Simulation summary

1. α-cristobalite SiO2(101) with 4.9 single silanols per nm², band of the O-H stretch of hydrogen-bonded OH bonded to Si (the higher in wavenumber of 2 such; one mode per cell) at the reacting site after the step Ge-O-H* + HfCl4 → Ge-O-HfCl3* + HCl (earlier: GeCl4 binds at O-H and loses Cl as HCl, then H2O replaces the grafted group's Cl with OH, releasing HCl (three times)), 1.6 nm² cell: rev-vdW-DF2 (remark: not checked against measurements; the product may have lower forms) per-cell infrared absorption intensity for light polarized normal to the surface 380 km/mol
2. hydroxylated monoclinic HfO2(-111), with 2.3 terminal OH and 2.3 bridging OH per nm², band of the Mo-Cl stretch of Cl bonded to Mo (mixed with the Hf-O stretch of O bonded to Hf and Mo; one mode per cell) at the reacting site before the step O-MoO2Cl* + H2O → O-MoO2(OH)* + HCl (earlier: MoO2Cl2 binds at O-H and loses Cl as HCl), 1.3 nm² cell: r2SCAN+rVV10 (remark: not checked against measurements) per-cell infrared absorption intensity for light polarized normal to the surface 4.9 km/mol